First-principles data

Task: estimate the transition-state theory on r2SCAN+rVV10 (no better than guessing on published processes) result for the initial uptake of bis(ethylcyclopentadienyl)ruthenium after the inhibitor HCOOH (100 Pa; a full layer wherever it stays) on bare TiN(100) versus amorphous Si3N4 with 4.3 NH2 and 4.3 NH per nm² (precursor at 10 Pa) (remark: this method missed its lab check on sticking probabilities; first steps on ideal surfaces, not a film's selectivity; one patch of a glass that a learned potential made; the slab has a lower form; this approach missed its lab check on selectivity; uptake on TiN(100) may be too low).
Answer: log10 of the uptake rate ratio, TiN(100) versus Si$_3$N$_4$, 150 °C -13.7, log10 of the uptake rate ratio, TiN(100) versus Si$_3$N$_4$, 250 °C -11.1 and log10 of the uptake rate ratio, TiN(100) versus Si$_3$N$_4$, 350 °C -9.3